Computed values

- α-cristobalite SiO₂(101) with 4.9 single silanols per nm², after adding 2.5 HCl per nm², one impact of a neutral 50 eV Ar atom, incident along the normal, aimed at a point 0.1 Å from the highest Si atom, on a line that passes 1.16 Å from H 0.5 Å above the top and 0.81 Å from O 0.1 Å below the top, slab at 0 K: r²SCAN molecular dynamics (remark: one trajectory, not a mean) max. recoil energy (target Cl atoms) 1.94 eV, max. recoil energy (target H atoms) 2.36 eV